Relaxed structures from a DFT study of O on As's site next to Si on As's site in GaAs (F-43m)

They can include metastable forms and reference structures, such as a clean host or a free molecule. Learned potentials proposed many of the starting structures, and made any amorphous part.

A periodic cell (As126Ga128OSi), relaxed in r2SCAN:
256
Lattice="-11.3358 11.3358 11.3358 11.3358 -11.3358 11.3358 11.3358 11.3358 -11.3358" pbc="T T T"
Ga 11.336 8.505 -8.496
As 12.757 7.084 -7.087
As 9.914 9.917 -7.083
As 7.076 7.097 -7.045
Ga 17.005 5.663 -5.663
Ga 11.336 11.33 -5.671
Ga 8.443 14.099 -5.672
Ga 8.531 8.481 -5.647
As 4.294 7.098 -4.264
As 7.076 9.879 -4.263
As 9.916 12.744 -4.254
As 7.075 15.571 -4.265
As 9.94 7.071 -4.237
Ga 8.487 11.335 -2.852
Ga 5.663 14.105 -2.903
Ga 17.01 2.829 -2.815
Ga 8.508 5.662 -2.828
Ga 14.175 5.664 -2.83
Ga 5.691 8.483 -2.809
Ga 11.346 8.504 -2.828
As 4.255 15.545 -1.458
As 12.748 1.432 -1.428
As 9.922 4.249 -1.415
As 15.578 4.244 -1.41
As 4.249 4.264 -1.43
As 1.426 7.094 -1.427
As 7.097 7.073 -1.397
As 12.757 7.085 -1.414
As 4.254 9.918 -1.425
As 9.908 9.919 -1.428
As 1.42 12.75 -1.421
As 7.077 12.744 -1.429
As 1.415 18.415 -1.416
Ga 5.663 -0.002 0.001
Ga 16.962 0.022 0.034
Ga 22.663 0 0.003
Ga 2.829 2.842 -0.008
Ga 8.492 2.839 -0.005
Ga 14.186 2.799 0.035
Ga 19.827 2.832 0.002
Ga 17.01 5.649 0.005
Ga 5.662 5.666 0.007
Ga 11.331 5.676 0.002
Ga 2.838 8.508 -0.001
Ga 8.504 8.508 0.009
Ga 5.663 11.333 -0.001
Ga 11.33 11.337 -0.005
Ga 2.837 14.167 -0.005
Ga 8.497 14.167 -0.008
Ga -0.004 17.005 0.004
Ga 5.666 16.978 -0.024
Ga 2.832 19.833 0.001
As 1.416 -1.418 1.416
As 4.248 1.422 1.412
As 9.906 1.423 1.411
Si 15.637 1.445 1.389
As 21.248 1.414 1.42
As 18.422 4.24 1.438
As 1.412 4.252 1.415
As 7.08 4.251 1.421
As 12.748 4.262 1.402
As -1.41 7.085 1.415
As 4.247 7.087 1.42
As 9.917 7.091 1.421
As 15.59 7.078 1.417
As 1.418 9.921 1.417
As 7.082 9.924 1.421
As 12.748 9.917 1.413
As 4.252 12.753 1.418
As 1.418 15.585 1.414
As 7.086 15.582 1.414
As -1.42 18.424 1.426
As 4.254 18.405 1.403
As 18.332 -1.412 1.508
Ga 13.974 0.286 2.548
Ga 11.33 -2.832 2.847
Ga 2.833 0.002 2.832
Ga 8.493 0.004 2.83
Ga 19.824 0.001 2.834
Ga -0.009 2.831 2.834
Ga 5.663 2.833 2.836
Ga 16.962 2.8 2.812
Ga 11.31 2.871 2.812
Ga 2.828 5.667 2.835
Ga 8.493 5.677 2.833
Ga 14.166 5.663 2.835
Ga 0.002 8.5 2.833
Ga 5.663 8.507 2.837
Ga 11.336 8.504 2.839
Ga 2.832 11.34 2.836
Ga 8.502 11.341 2.838
Ga -0.006 14.175 2.833
Ga 5.671 14.169 2.836
Ga 2.837 17 2.832
Ga 16.897 -2.703 3.107
As 12.861 -4.151 4.246
As 4.252 -1.415 4.249
As 9.907 -1.416 4.25
As 18.332 1.326 4.246
As 15.596 4.256 4.248
As -4.248 7.081 4.249
As -1.417 9.916 4.249
As 1.416 1.418 4.252
As 7.081 1.418 4.255
As 12.712 1.434 4.258
As -1.455 4.211 4.256
As 4.247 4.25 4.252
As 9.905 4.263 4.258
As 1.403 7.071 4.255
As 7.08 7.089 4.254
As 12.752 7.086 4.254
As 4.248 9.923 4.256
As 9.918 9.921 4.254
As 1.413 12.757 4.252
As 7.099 12.767 4.258
As -1.428 15.598 4.251
As 4.252 15.585 4.252
O 15.887 -1.707 4.541
Ga 14.461 -2.707 5.541
Ga 16.897 -0.273 5.537
Ga 14.182 2.833 5.647
Ga 11.401 -5.603 5.663
Ga 2.837 -2.834 5.668
Ga 8.495 -2.833 5.667
Ga 5.665 0.004 5.677
Ga 11.33 -0.013 5.666
Ga 2.832 2.833 5.672
Ga 8.5 2.832 5.673
Ga -0.023 5.641 5.667
Ga 5.666 5.665 5.668
Ga 11.338 5.669 5.674
Ga 16.996 5.67 5.666
Ga -2.835 8.498 5.666
Ga 2.828 8.494 5.667
Ga 8.501 8.504 5.671
Ga 14.163 8.502 5.676
Ga 0 11.331 5.666
Ga 5.674 11.343 5.673
Ga -2.832 14.161 5.661
Ga 2.838 14.166 5.672
Ga -5.644 16.979 5.687
Ga 0.01 16.998 5.666
As 12.861 -1.412 6.985
As 15.582 1.311 6.981
As 7.09 -7.084 7.091
As 12.762 -7.075 7.076
As 4.252 -4.251 7.085
As 9.933 -4.239 7.073
As 1.421 -1.415 7.085
As 7.083 -1.416 7.089
As 4.254 1.431 7.101
As 9.924 1.412 7.087
As 1.415 4.25 7.09
As 12.758 4.238 7.079
As 7.084 4.255 7.094
As -7.086 7.087 7.09
As -1.421 7.076 7.085
As 4.249 7.08 7.083
As 9.914 7.085 7.094
As -4.256 9.916 7.08
As 1.416 9.916 7.084
As 7.087 9.921 7.089
As 12.738 9.915 7.099
As -1.419 12.749 7.079
As 4.255 12.753 7.092
As -4.238 15.567 7.097
As 1.421 15.584 7.085
Ga 11.401 -2.829 8.437
Ga 11.337 -8.493 8.498
Ga 8.513 -5.665 8.499
Ga 14.17 -5.648 8.482
Ga 5.669 -2.839 8.506
Ga 2.837 0.002 8.505
Ga 8.505 0 8.504
Ga 14.17 0.004 8.491
Ga -0.004 2.83 8.501
Ga 11.338 2.833 8.503
Ga 5.666 2.858 8.528
Ga -2.84 5.654 8.496
Ga 2.833 5.672 8.509
Ga 8.496 5.674 8.516
Ga 14.169 5.66 8.498
Ga -5.67 8.502 8.505
Ga 0.002 8.496 8.501
Ga 5.66 8.504 8.499
Ga 11.312 8.503 8.528
Ga -2.843 11.337 8.492
Ga 2.831 11.334 8.507
Ga 8.503 11.342 8.509
Ga -5.673 14.163 8.504
Ga -0.005 14.168 8.493
As 12.748 -9.917 9.917
As 9.919 -7.086 9.92
As 7.09 -4.257 9.919
As 4.252 -1.418 9.921
As 9.958 -1.422 9.88
As 1.418 1.42 9.921
As 7.086 1.42 9.923
As -1.418 4.249 9.918
As 9.918 4.252 9.921
As -4.251 7.076 9.915
As 1.423 7.091 9.932
As 7.075 7.099 9.935
As -7.089 9.918 9.92
As -1.43 9.912 9.907
As 4.261 9.922 9.914
As -4.256 12.749 9.919
As 7.086 12.732 9.93
As 4.255 4.292 9.961
As 9.881 9.914 9.959
Ga 11.337 -5.664 11.327
Ga 2.838 -2.838 11.34
Ga 8.526 -2.838 11.312
Ga 5.671 -0.002 11.337
Ga 11.337 -0.001 11.33
Ga 2.837 2.839 11.339
Ga 8.497 2.842 11.339
Ga 0.002 5.667 11.336
Ga -2.836 8.496 11.338
Ga 2.846 8.523 11.337
Ga -0.026 11.358 11.299
Ga 5.663 5.737 11.4
Ga 8.443 8.506 11.406
As 7.099 -1.423 12.739
As 9.917 1.418 12.749
As 1.376 9.912 12.736
As -1.419 1.42 12.751
As 4.252 1.416 12.752
As 1.42 4.255 12.756
As 7.077 4.263 12.762
As -1.412 7.083 12.758
As -4.255 9.915 12.752
As 4.246 7.189 12.859
Ga 8.503 -5.674 14.164
Ga 5.674 -2.839 14.163
Ga 2.832 -0.002 14.166
Ga 8.502 -0.004 14.165
Ga 0.002 2.839 14.171
Ga 5.663 2.835 14.173
Ga -2.831 5.666 14.17
Ga 2.834 5.679 14.165
Ga 8.487 5.686 14.17
Ga -5.671 8.493 14.166
As 4.248 -1.422 15.583
As 1.418 1.417 15.585
As 7.082 1.413 15.582
As -1.377 4.29 15.592
As 4.254 4.259 15.588
As -4.253 7.08 15.586
Ga 0.002 0.001 17.006
Ga 5.663 -0.003 16.999
Ga 2.838 2.835 16.998
Ga -2.81 2.858 17.008
As -1.411 1.419 18.421
As 4.247 1.414 18.419
Ga 2.828 -0.001 19.839

A periodic cell (As218Ga220OSi), relaxed in r2SCAN:
440
Lattice="-8.5019 17.0038 14.1698 17.0038 -14.1698 8.5019 5.6679 22.6717 -5.6679" pbc="T T T"
Ga 5.67 22.668 -5.662
As 7.085 21.251 -4.245
Ga 5.661 14.166 -2.836
Ga 8.498 17.002 -2.834
Ga 5.665 19.833 -2.831
As 4.247 9.916 -1.421
As 7.082 12.752 -1.42
As 4.247 15.585 -1.418
As 9.918 15.588 -1.418
As 7.085 18.42 -1.415
As 4.25 21.252 -1.414
Ga 14.24 14.174 -0.066
Ga 2.838 2.835 0.005
Ga 5.674 5.673 0.002
Ga 2.824 8.5 -0.009
Ga 8.51 8.508 -0.003
Ga 5.665 11.335 -0.003
Ga 11.351 11.344 -0.007
Ga 2.829 14.167 -0.002
Ga 8.5 14.169 -0.003
Ga 5.666 17.001 0.001
Ga 11.342 17 -0.002
Ga 2.831 19.833 0.001
Ga 8.505 19.836 0.002
Ga 5.67 22.669 0.003
Ga 2.836 25.505 0.004
As 4.251 1.418 1.422
As 1.422 4.251 1.423
As 7.088 4.255 1.419
As 4.248 7.088 1.411
As 9.922 7.089 1.415
As 1.409 9.917 1.41
As 7.088 9.923 1.412
As 12.759 9.924 1.413
As 18.424 9.931 1.407
As 4.248 12.752 1.414
As 9.928 12.756 1.407
As 15.601 12.761 1.406
As 1.413 15.587 1.414
As 7.085 15.585 1.416
As 12.797 15.581 1.374
As 4.251 18.42 1.418
As 9.924 18.416 1.416
As 1.417 21.255 1.417
As 7.089 21.255 1.42
As 4.254 24.089 1.42
As 1.418 26.923 1.42
Ga 5.67 -2.834 2.837
Ga 2.836 -0.002 2.839
Ga 8.508 0.002 2.834
Ga 0.003 2.833 2.84
Ga 5.672 2.835 2.836
Ga 11.334 2.84 2.835
Ga 2.839 5.67 2.837
Ga 8.503 5.673 2.835
Ga 14.168 5.674 2.833
Ga -0.002 8.501 2.834
Ga 5.666 8.506 2.829
Ga 11.337 8.507 2.832
Ga 17.002 8.511 2.829
Ga 2.828 11.335 2.83
Ga 8.507 11.34 2.83
Ga 14.176 11.342 2.826
Ga 19.84 11.329 2.845
Ga -0.006 14.168 2.828
Ga 5.667 14.168 2.833
Ga 11.363 14.171 2.808
Ga 17.013 14.172 2.834
Ga 2.833 17.002 2.834
Ga 8.506 17 2.833
Ga 14.176 16.999 2.826
Ga -0.001 19.836 2.832
Ga 5.671 19.836 2.836
Ga 11.338 19.836 2.833
Ga 2.836 22.671 2.836
Ga 8.505 22.675 2.838
Ga 0.001 25.506 2.837
Ga 5.672 25.507 2.838
Ga 2.836 28.341 2.837
As 9.925 -1.429 4.242
As 15.573 -1.434 4.235
As 18.409 1.407 4.247
As 15.584 4.255 4.249
As 7.083 7.09 4.248
As 18.419 7.091 4.248
As -1.421 9.919 4.249
As 4.249 9.922 4.247
As 9.92 9.922 4.249
As 1.412 12.753 4.247
As 7.087 12.753 4.247
As 12.759 12.754 4.245
As -1.421 15.588 4.245
As 4.25 15.585 4.25
As 9.935 15.581 4.236
As 15.59 15.585 4.249
As 1.418 18.423 4.249
As 12.757 18.415 4.244
As 7.091 -4.256 4.25
As 4.256 -1.414 4.259
As 1.421 1.417 4.257
As 7.089 1.419 4.255
As 12.75 1.423 4.252
As 21.249 4.245 4.253
As -1.414 4.251 4.256
As 4.254 4.251 4.253
As 9.917 4.258 4.255
As 1.418 7.086 4.25
As 12.75 7.09 4.253
As 15.583 9.924 4.252
As 21.257 9.914 4.259
As 18.422 12.752 4.254
As 7.088 18.416 4.251
As 4.256 21.257 4.253
As 9.921 21.254 4.251
As 1.42 24.09 4.252
As 7.092 24.095 4.256
As 4.255 26.926 4.254
As 1.419 29.757 4.255
Ga 14.163 -2.901 5.597
Ga 11.338 -5.665 5.656
Ga 8.505 -2.833 5.666
Ga 5.669 0.011 5.679
Ga 11.336 -0.007 5.66
Ga 16.992 -0.016 5.66
Ga 2.837 2.838 5.675
Ga 8.502 2.838 5.674
Ga 14.165 2.839 5.668
Ga 19.829 2.825 5.666
Ga 0.004 5.67 5.672
Ga 5.669 5.67 5.668
Ga 11.331 5.675 5.675
Ga 16.999 5.672 5.666
Ga -2.834 8.501 5.67
Ga 2.834 8.505 5.667
Ga 8.498 8.508 5.668
Ga 14.16 8.508 5.675
Ga 19.837 8.499 5.673
Ga -0.005 11.337 5.665
Ga 5.667 11.339 5.668
Ga 11.338 11.339 5.666
Ga 17.002 11.336 5.672
Ga 2.833 14.168 5.668
Ga 8.51 14.168 5.662
Ga 14.172 14.169 5.668
Ga 0 17.004 5.663
Ga 5.671 16.998 5.671
Ga 11.339 17 5.665
Ga 2.838 19.838 5.668
Ga 8.504 19.834 5.668
Ga 0.003 22.672 5.668
Ga 5.674 22.675 5.673
Ga 2.839 25.507 5.67
Ga 8.51 25.514 5.674
Ga 0.002 28.339 5.672
Ga 5.674 28.344 5.67
Ga 2.836 31.176 5.673
Ga -0.005 34.006 5.666
As 12.755 -1.46 7.039
As 15.602 -9.934 7.106
As 12.756 -7.088 7.076
As 18.407 -7.089 7.073
As 9.922 -4.255 7.077
As 15.576 -4.263 7.071
As 7.086 -1.416 7.084
As 18.415 -1.421 7.08
As 4.256 1.435 7.103
As 9.92 1.413 7.082
As 15.58 1.41 7.075
As 18.415 4.25 7.081
As 1.422 4.256 7.093
As 7.084 4.26 7.093
As 12.749 4.256 7.087
As -1.414 7.087 7.089
As 4.251 7.085 7.082
As 9.91 7.092 7.093
As 15.583 7.09 7.086
As 1.416 9.923 7.082
As 7.084 9.922 7.085
As 12.737 9.919 7.099
As 18.421 9.92 7.088
As 9.922 12.75 7.084
As -1.428 12.757 7.075
As 4.25 12.754 7.086
As 15.584 12.751 7.089
As 1.415 15.589 7.08
As 7.087 15.578 7.085
As 12.753 15.584 7.085
As -1.416 18.422 7.082
As 4.253 18.419 7.084
As 9.92 18.415 7.083
As 15.585 18.418 7.083
As 1.422 21.259 7.085
As 7.088 21.252 7.087
As 12.754 21.25 7.081
As -1.413 24.09 7.086
As 4.259 24.096 7.089
As 9.922 24.09 7.088
As 1.423 26.925 7.088
As 7.092 26.931 7.089
As -1.42 29.755 7.086
As 4.259 29.759 7.091
As 1.414 32.592 7.085
As -1.424 35.417 7.088
Ga 17.01 -8.503 8.511
Ga 14.166 -5.675 8.5
Ga 11.338 -2.838 8.493
Ga 16.994 -2.839 8.491
Ga 8.5 0.004 8.502
Ga 14.163 -0.026 8.472
Ga 11.333 2.833 8.5
Ga 16.997 2.83 8.497
Ga 5.666 2.863 8.53
Ga 2.838 5.677 8.512
Ga 8.495 5.677 8.517
Ga 14.164 5.674 8.504
Ga 0.007 8.505 8.503
Ga 5.661 8.506 8.5
Ga 11.308 8.509 8.529
Ga 17.002 8.503 8.505
Ga -2.843 11.339 8.493
Ga 2.83 11.338 8.506
Ga 8.5 11.34 8.508
Ga 14.164 11.336 8.508
Ga -0.009 14.172 8.49
Ga 5.67 14.162 8.517
Ga 11.333 14.168 8.505
Ga 17.002 14.168 8.506
Ga -2.834 17.004 8.497
Ga 2.837 16.999 8.503
Ga 8.501 16.998 8.503
Ga 14.169 17.001 8.503
Ga 0.004 19.84 8.499
Ga 5.671 19.831 8.505
Ga 11.336 19.833 8.5
Ga -2.829 22.67 8.502
Ga 2.841 22.675 8.503
Ga 8.505 22.669 8.503
Ga 0.006 25.506 8.503
Ga 5.678 25.514 8.506
Ga -2.837 28.335 8.502
Ga 2.842 28.342 8.504
Ga -0.003 31.173 8.502
Ga -2.848 33.995 8.502
As 15.585 -7.087 9.92
As 12.751 -4.254 9.915
As 9.918 -1.419 9.911
As 15.581 -1.422 9.91
As 7.083 1.423 9.923
As 12.751 1.402 9.9
As 9.917 4.253 9.92
As 15.582 4.251 9.915
As 1.425 7.096 9.932
As 7.075 7.101 9.935
As 12.746 7.09 9.924
As -1.428 9.918 9.908
As 4.26 9.925 9.912
As 15.585 9.92 9.922
As 7.082 12.732 9.928
As 12.745 12.749 9.925
As -4.257 12.752 9.915
As 1.41 12.772 9.904
As -1.42 15.591 9.913
As 4.239 15.579 9.922
As 9.914 15.581 9.923
As 15.583 15.583 9.924
As -4.245 18.421 9.92
As 1.418 18.423 9.914
As 7.082 18.41 9.923
As 12.751 18.416 9.92
As 9.919 21.249 9.92
As -1.407 21.262 9.919
As 4.255 21.254 9.919
As -4.248 24.086 9.919
As 1.438 24.106 9.921
As 7.091 24.09 9.919
As -1.415 26.922 9.918
As 4.298 26.967 9.923
As -4.259 29.75 9.917
As 1.417 29.757 9.917
As -1.422 32.588 9.919
As 4.242 32.595 9.915
As 1.415 35.427 9.921
As 4.257 4.297 9.963
As 9.877 9.915 9.961
Ga 14.171 -8.504 11.34
Ga 11.337 -5.67 11.336
Ga 8.503 -2.839 11.33
Ga 14.165 -2.836 11.332
Ga 5.669 0 11.338
Ga 11.33 0.001 11.329
Ga 8.495 2.845 11.339
Ga 14.164 2.826 11.324
Ga 11.33 5.671 11.339
Ga 2.848 8.526 11.338
Ga 14.167 8.504 11.341
Ga 11.324 11.333 11.345
Ga -0.023 11.362 11.299
Ga -2.843 14.177 11.326
Ga 8.486 14.166 11.339
Ga 14.163 14.165 11.342
Ga -5.665 17.004 11.336
Ga -0.007 17.014 11.332
Ga 5.667 16.982 11.342
Ga 11.331 16.998 11.337
Ga 17.001 17.001 11.34
Ga -2.831 19.847 11.335
Ga 2.837 19.834 11.335
Ga 8.5 19.829 11.337
Ga 14.167 19.835 11.336
Ga -5.66 22.672 11.343
Ga 0.014 22.682 11.335
Ga 5.673 22.671 11.335
Ga 11.336 22.666 11.337
Ga -2.832 25.505 11.335
Ga 2.865 25.533 11.333
Ga 8.512 25.506 11.333
Ga 0.001 28.341 11.334
Ga 5.739 28.406 11.331
Ga 2.83 31.176 11.333
Ga 5.665 5.739 11.403
Ga 8.442 8.506 11.409
Ga 5.625 11.358 11.37
Ga 2.848 14.135 11.368
As 12.745 -1.416 12.746
As 9.913 1.421 12.75
As 12.75 4.248 12.747
As 1.378 9.914 12.735
As -1.429 12.762 12.744
Si 4.3 12.782 12.723
As 1.411 15.6 12.733
As 4.259 24.096 12.749
As 1.428 26.932 12.748
As 7.1 26.934 12.744
As 4.27 29.771 12.738
As 12.752 -7.087 12.756
As 7.077 4.264 12.764
As 9.915 7.089 12.763
As 15.588 7.085 12.752
As 6.994 9.925 12.844
As 12.75 9.919 12.758
As 9.907 12.749 12.757
As 15.587 12.753 12.757
As -4.255 15.586 12.754
As 7.081 15.575 12.773
As 12.743 15.581 12.758
As -7.078 18.415 12.762
As -1.421 18.429 12.751
As 4.25 18.415 12.751
As 9.918 18.416 12.757
As 15.581 18.417 12.755
As -4.246 21.258 12.758
As 1.422 21.257 12.751
As 7.085 21.252 12.753
As 12.753 21.251 12.756
As -1.41 24.093 12.752
As 9.921 24.086 12.754
As 4.247 7.192 12.859
Ga 2.642 11.62 13.886
Ga 5.624 14.135 14.148
Ga -0.023 14.207 14.145
Ga 11.332 -2.835 14.166
Ga 8.5 -0.002 14.166
Ga 14.16 0.004 14.162
Ga 5.667 2.835 14.177
Ga 11.325 2.842 14.168
Ga 2.839 5.68 14.167
Ga 8.487 5.687 14.173
Ga 14.17 5.665 14.165
Ga -0.002 8.507 14.183
Ga 11.336 8.503 14.179
Ga -2.84 11.343 14.165
Ga 8.486 11.335 14.171
Ga 14.17 11.335 14.173
Ga -5.673 14.167 14.171
Ga 11.322 14.161 14.174
Ga -2.84 17.011 14.166
Ga 2.828 16.999 14.168
Ga 8.497 16.994 14.168
Ga 14.162 16.998 14.172
Ga 0.001 19.842 14.169
Ga 5.665 19.833 14.169
Ga 11.333 19.833 14.171
Ga 2.838 22.677 14.167
Ga 8.501 22.669 14.17
Ga 14.169 22.669 14.172
Ga 5.674 25.515 14.164
Ga 11.337 25.496 14.179
Ga 8.508 28.358 14.152
Ga 5.561 8.634 14.443
As 12.746 -4.253 15.584
As 9.916 -1.418 15.585
As 7.085 1.414 15.588
As 12.745 1.424 15.582
As 4.257 4.259 15.59
As 9.907 4.262 15.59
As 7.075 7.097 15.628
As 12.757 7.082 15.587
As 1.528 7.186 15.581
As 9.912 9.915 15.59
As 6.992 12.661 15.581
As 12.749 12.749 15.588
As 1.377 12.77 15.592
As 9.874 15.543 15.593
As -1.426 15.598 15.59
As 4.258 15.593 15.581
As 1.417 18.426 15.585
As 7.082 18.418 15.586
As 12.734 18.402 15.591
As 4.252 21.259 15.585
As 9.917 21.253 15.588
As 7.086 24.095 15.583
As 12.754 24.083 15.594
O 4.55 9.629 15.876
Ga 3.128 8.629 16.877
Ga 5.559 11.062 16.872
Ga 11.334 -0.001 16.999
Ga 8.508 2.825 17.005
Ga 5.694 5.642 17.025
Ga 11.344 5.662 17.004
Ga 8.53 8.48 17.026
Ga -0.003 11.323 17
Ga 11.335 11.326 17.002
Ga 8.439 14.095 17.001
Ga 2.846 14.168 16.981
Ga 5.657 17.006 17.002
Ga 11.305 16.973 17.001
Ga 8.495 19.835 17.002
Ga 11.332 22.668 17.008
As 1.526 9.924 18.32
As 4.245 12.646 18.315
As 9.923 1.413 18.423
As 7.1 4.23 18.437
As 4.296 7.097 18.408
As 9.939 7.07 18.436
As 7.074 9.878 18.409
As 9.912 12.741 18.417
Ga 8.512 5.659 19.848
Ga 8.485 11.332 19.819
Ga 11.328 14.163 19.835
Ga 5.693 8.481 19.863
